Calculations on Ni₃Cu (space group P4/mmm, tetragonal) with LDA yield a ΔE_f of 0.02 eV/atom.